First-principles data

[HSE06] Na3La2UTe6 (C2/m): calculated minimum direct band gap = 1.38 eV
[r2SCAN+U] Cs2V4O9 (P4_2/m, No. 84): electron density-of-states effective mass = 16 m₀, electron effective density of states (Nc) at 300 K = 1.5e+21 cm^-3, energy distance to the next-lowest conduction band with the same spin orientation = 0.00 eV, effective mass of holes = 18 m₀, hole DOS effective mass = 17 m₀, effective DOS Nv (T = 300 K) = 1.7e+21 cm^-3
[r2SCAN+rVV10] C8H6AgF6N4P (Fdd2, No. 43): Vzz(Ag) = 11.9 ×10²¹ V/m², quadrupole asymmetry parameter for silver = 0.72, Vzz(P) = 0.155 ×10²¹ V/m², quadrupole asymmetry parameter for phosphorus = 0.46
[r2SCAN+U] La2CuTiO6 (P2_1/c, No. 14): first-neighbor distance r(Ti–O) = 1.94 angstrom, first-neighbor distance r(Cu–O) = 1.95 angstrom, first-neighbor distance r(La–O) = 2.41 angstrom
[r2SCAN] PbMgCr2O8 (P-3m1, No. 164): Vzz(Cr) = 1.46 ×10²¹ V/m², quadrupole asymmetry parameter for chromium = 0.00, absolute value of the nuclear quadrupole coupling constant of chromium = 5.30 MHz, highest nuclear quadrupole resonance frequency of chromium = 2.65 MHz
[r2SCAN + spin-orbit coupling] Na2Be2Si3O9 (Pnma, No. 62): hole-band spin splitting = 0.00 meV, valence-band spin-splitting strength αv = 0.00 eV Å, SOC-induced conduction-band spin splitting = 0.00 meV, spin-splitting coefficient αCB = 0.00 eV Å
[r2SCAN] MgAu6Ge2 (C2/m, No. 12): interband contribution to ε2 at 0.5 eV = 94, interband contribution to ε2 at 0.75 eV = 57, interband contribution to ε2 at 1 eV = 44, interband contribution to ε2 at 1.25 eV = 35, interband contribution to ε2 at 1.5 eV = 27, interband contribution to ε2 at 2 eV = 18
[r2SCAN] NbFe4Pt (F-43m, No. 216): D(EF) = 0.35 per eV per atom